DFT-r2SCAN predicts that Ca₂N₂F in C2/c has a reflection dip wavelength λ_dip of 450 nm and a reflectance at the dip of 8 %.
DFT-r2SCAN predicts that Zn₂ZrLa in P4/mmm has a reflection dip wavelength λ_dip of 600 nm and a reflectance at the dip of 52 %.
DFT-r2SCAN gives MgIr2B2 in Fddd a reflection dip wavelength λ_dip of 460 nm and a reflectance at the dip of 32 %.
DFT-r2SCAN gives Al₂NiSi in P3̄m1 a reflection dip wavelength λ_dip of 410 nm and a reflectance at the dip of 47 %.
DFT-r2SCAN predicts that YAuGa5 in P4/mmm has a reflection dip wavelength λ_dip of 670 nm and a reflectance at the dip of 61 %.
DFT-r2SCAN gives SnZn₃ in P1̄ a reflection dip wavelength λ_dip of 580 nm and a reflectance at the dip of 67 %.
DFT-r2SCAN gives Sc₃C₂Sb in P6₃/mmc a reflection dip wavelength λ_dip of 690 nm and a reflectance at the dip of 41 %.
DFT-r2SCAN gives Mg5Rh2Au in Pbam a reflection dip wavelength λ_dip of 480 nm and a reflectance at the dip of 51 %.